First-principles data

With r²SCAN+rVV10//rev-vdW-DF2, we obtain for the reaction Ru(CH2CHCHCH2)(PhEt)* → Ru(CH2CHCHCH2)* + PhEt* on Ru(10-15) precovered with 1.2 PhEt per nm² (1.69 nm² cell, PhEt: ethylbenzene) (remark: the same calculation in rev-vdW-DF2 missed its lab check on clean surfaces' barriers; the barrier may be too high, as the path starts above the reactants' lowest state; the saddle has no imaginary mode on a rigid slab) an Ea,app (from the gas-phase reactant) of -4.38 eV.
With r²SCAN+rVV10//rev-vdW-DF2, we obtain for the bond-breaking step MoOCl4* → MoOCl3* + Cl* on hydrogen-precovered molybdenum (321), 10.8 H nm⁻² (1.11 nm² surface supercell) (remark: the same calculation in rev-vdW-DF2 missed its lab check on clean surfaces' barriers; any barrier to entering the layer is left out; the top lies below the separated reactants or products) an Ea,app (from the gas-phase reactant) of -5.82 eV.
With rev-vdW-DF2, we obtain for the breakup of surface-bound Ir(CH2CHCH2)3 into adsorbed Ir(CH2CHCH2)2 and CH2CHCH2 fragments on the (211) face of iridium already carrying 7.7 CO per square nanometer (1.82 nm² surface supercell) (remark: this method missed its lab check on clean surfaces' barriers; any barrier to entering the layer is left out) an Ea,app (from the gas-phase reactant) of -2.13 eV.